We ran transition-state theory on optB88-vdW//r²SCAN+rVV10 on benzaldehyde adsorbed on methyl-terminated amorphous SiO2 with residual OH (2.8 Si-CH3 and 1.4 OH per nm²), a model of SiOCH (cell footprint 1.45 nm²) (remark: not checked against measurements; a lower, reacted state exists; one patch of a glass that a learned potential made; the slab may have a lower form) and found that its Arrhenius E_des for intact molecular desorption at 250 °C is 0.90 eV, its common logarithm of k_des in s⁻¹ for the molecularly adsorbed species leaving intact at 150 °C is 6.9, its common logarithm of k_des in s⁻¹ for the molecularly adsorbed species leaving intact at 250 °C is 8.9, its common logarithm of k_des in s⁻¹ for the molecularly adsorbed species leaving intact at 350 °C is 10.3 and its common logarithm of k_des in s⁻¹ for the molecularly adsorbed species leaving intact at 450 °C is 11.3.

We ran LAK on r²SCAN geometries on an In atom (bonded to 6 O at 2.08 to 2.33 Å) in InGaZnO4 quenched into the amorphous state at 3 K ps⁻¹ (defect-free, melt-quenched sample 3) (remark: such values missed their lab check, which had only other elements; a learned potential made the glass) and found that its ¹¹⁵In quadrupole coupling C_Q (eQV_zz/h) is 151 MHz.

When K on a lattice site (K_Si) in diamond cubic silicon is calculated with r²SCAN (remark: this charge state isn't settled), the minimum K–Si interatomic distance in charge state +2 is 2.97 angstrom, the Δr(K) from the lattice site, q = +2 is 0.50 angstrom, the minimum K–Si interatomic distance in charge state +1 is 2.99 angstrom and the Δr(K) from the lattice site, q = +1 is 0.76 angstrom.

We ran optB88-vdW//r²SCAN+rVV10 on the reaction Ru(chd)(CO)3 → C9H7O3Ru* + H* (by C-H scission; Ru(chd)(CO)3 = tricarbonyl(1,3-cyclohexadiene)ruthenium) at a full inhibitor layer of 3-hexyne (bound by hexyne → C6H9* + ½ H2; 3.2 per nm²), less one molecule per cell, on clean (0001) facet of Ru (cell footprint 1.57 nm²) (remark: not checked against measurements) and found that its energy of the transition state with respect to the separated reactants is 0.75 eV, its activation barrier relative to the adsorbed state is 1.46 eV and its transition-state energy difference between the inhibited and uninhibited surfaces (inhibited − uninhibited, each at its best site) is 2.88 eV.

When the gas-phase dissociative ionization e⁻ + SiF(NMe2) → Si(NMe2)⁺ + F + 2 e⁻ is calculated with CCSD(T)//ωB97X-D3(BJ) (remark: not checked against measurements), the Eth (thermochemical, 0 K) is 12.73 eV.

We ran r²SCAN+rVV10 on an M-phase (P21/c) HfO2 (010) film with 6 layers of metal ions and vacuum on both sides (26 Å² surface cell, 1 NH3 added to each of the top and bottom faces) (remark: not checked against measurements) and found that its average bond length d_avg in cation layer 1 from the surface (mean of both sides of the slab) is 2.127 angstrom, its average bond length d_avg in cation layer 2 from the surface (mean of both sides of the slab) is 2.124 angstrom and its average bond length d_avg in cation layer 3 from the surface (mean of both sides of the slab) is 2.127 angstrom.

When the gas-phase dissociative electron attachment e⁻ + Ta(NEtMe)2 → Ta(NEtMe)⁻ + NEtMe is calculated with B2GP-PLYP-D3(BJ)//ωB97X-D3(BJ) (remark: not checked against measurements), the Eth (thermochemical, 0 K) is 4.03 eV.

We ran RPBE//rev-vdW-DF2 on the reaction OH* → H* + O* on Cu(111) and found that its activation barrier relative to the adsorbed reactant is 1.62 eV.

When the homogeneous gas reaction InF3 + SiH3 → InF2 + SiH3F (abstraction route) is calculated with ωB97X-D3(BJ), the d(In-F) for the reacting bond of reactant 1 is 1.92 angstrom, the In-F Mayer BO (reacting bond, reactant 1) is 0.91 and the Hirshfeld charge q_In in reactant 1 is 0.99 e.

We ran r²SCAN+rVV10 on SiMe3(OMe) adsorbed on bare Ir(111) (coverage 0.98 × 10¹⁴ cm⁻², molecular state) and found that its net QTAIM charge of the adsorbate is 0.05 e and its work function change upon adsorption is -1.32 eV.

We ran r²SCAN ΔSCF on r²SCAN+rVV10 geometries on a surface Si atom (bonded to 3 N; 0.5 Å below the surface's top heavy atom; one of 9 alike) of pristine β-Si3N4(0001) (remark: its lab check passed, but had no case like this; the surface is metastable, as it has a lower form) and found that its initial-state contribution to the substrate-referenced silicon 2p3/2 binding-energy shift is 0.56 eV.

When (cyclopentadienyl)indium adsorbed on a-Al2O3 (7.2 OH/nm²) (cell footprint 1.11 nm²) is calculated with HSE06-D3(BJ)//r²SCAN+rVV10 (remark: not checked against measurements; one patch of a glass that a learned potential made; the adsorbed molecule has a nearly broken bond; the slab has a lower form), the E_ads of the molecule (negative = bound) is -0.98 eV.

When the F-N pair (F_O–N_O) in wurtzite zinc oxide (lowest-energy structure taken separately for each charge) is calculated with DD-r²SCAN (remark: not checked against measurements), the trace of the relaxation volume tensor for q = +1, EF at the VBM is 6.7 Å3, the relaxation volume (charge state +1, electron reservoir at the CBM) is 9.1 Å3, the strain derivative of the defect formation energy, dE_f/dε, for biaxial tension in the (001) plane, q = +1, EF at the VBM is -57 meV/%, the lowest slope of formation energy vs. tensile strain among defect orientations, uniaxial stress along [100], charge +1, Fermi level at the valence band maximum is -31 meV/% and the max ∂E_form/∂ε for [100] uniaxial stress, tension positive, maximum taken over orientations, charge state q = +1, εF = VBM is 15 meV/%.